1. Sr2CaF6 (space group Immm): r²SCAN average ε_∞ 2.183
2. Sn2AlTaO6 (space group P4/mmm): LDA (remark: doubtful) average ε_∞ 7.635
3. NaInClBr (space group P4mm): GGA-PBEsol average ε_∞ 4.943, polarization-averaged long-wavelength refractive index 2.223
4. diamond (carbon): GGA-PBEsol average ε_∞ 5.868, polarization-averaged long-wavelength refractive index 2.422, Δn (n_e − n_o) 0.000; vs measured: electronic permittivity = 5.66 (diamond, square of refractive index), refractive index = 2.417 (diamond, average index); C (graphite, P63/mmc): size of the birefringence = 0.5 (single crystal)